reaction MoH2(EtCp)2* → MoH2(cyclo[C(CH2CH2)CHCHCHCH])(EtCp)* + H* on Mo(110) | harmonic transition-state theory on rev-vdW-DF2 (remark: this method missed its lab check on barriers; it probably has a faster way to split) | log10 of the forward rate constant in s⁻¹ (200 °C) 6.3 | log10 of the forward rate constant in s⁻¹ (300 °C) 7.4 | log10 of the forward rate constant in s⁻¹ (400 °C) 8.1 | log10 of the backward rate constant in s⁻¹ (300 °C, per site at unit coverages) 2.9 | log10 of the reaction probability per collision from the gas (300 °C) 0.0
CHCHCCHCHC + O → CCHCHCCHC + OH reaction with all species adsorbed on Ru(10-11) | harmonic transition-state theory on rev-vdW-DF2 (remark: this method missed its lab check on barriers) | log10 of the forward rate constant in s⁻¹ (200 °C, per site at unit coverages) -1.8 | log10 of the forward rate constant in s⁻¹ (300 °C, per site at unit coverages) 0.8 | log10 of the forward rate constant in s⁻¹ (400 °C, per site at unit coverages) 2.7 | log10 of the backward rate constant in s⁻¹ (300 °C, per site at unit coverages) 1.3